DFT results

Sb2Se3 [Pnma], Ti substituting for Sb (6-fold site), 6.25% Ti
functional: PBE+D3(BJ)
net spin moment of the cell: 0.998 μB
largest spin moment on one atom: 0.664 μB